Simulation summary

According to a fit to the RPA's screening (on r2SCAN's bands), BaS2Sn in P21/c, monoclinic has an inverse screening length of 1.21 Å⁻¹.
At the a fit to the RPA's screening (on r2SCAN's bands) level, Rb2SeCl6 in Fm-3m shows an inverse screening length of 1.25 Å⁻¹.
According to a fit to the RPA's screening (on r2SCAN's bands), Cs2Se (dicesium selenide) in I4/mmm, tetragonal has an inverse screening length of 1.08 Å⁻¹.
According to a fit to the RPA's screening (on r2SCAN's bands), Br4RaSeSr2 in I4/mcm, tetragonal has an inverse screening length of 1.24 Å⁻¹.
According to a fit to the RPA's screening (on r2SCAN's bands), KNa2P in Fm-3m, cubic has an inverse screening length of 1.10 Å⁻¹.
At the a fit to the RPA's screening (on r2SCAN's bands) level, Li4NF in I41/a shows an inverse screening length of 1.22 Å⁻¹.
According to a fit to the RPA's screening (on r2SCAN's bands), C2CaCdO6 in R32, rhombohedral has an inverse screening length of 1.44 Å⁻¹.
At the a fit to the RPA's screening (on r2SCAN's bands) level, BiBr6Cs2K in I4/m, tetragonal shows an inverse screening length of 1.14 Å⁻¹.
According to a fit to the RPA's screening (on r2SCAN's bands), CaN4SrZn4 in P-3m1, trigonal has an inverse screening length of 1.40 Å⁻¹.
At the a fit to the RPA's screening (on r2SCAN's bands) level, TlPbCl3 in Cmcm shows an inverse screening length of 1.19 Å⁻¹.
At the a fit to the RPA's screening (on r2SCAN's bands) level, Al2HgS4 in I-4, tetragonal shows an inverse screening length of 1.23 Å⁻¹.
According to a fit to the RPA's screening (on r2SCAN's bands), BCuS2 in I-42d, tetragonal has an inverse screening length of 1.39 Å⁻¹.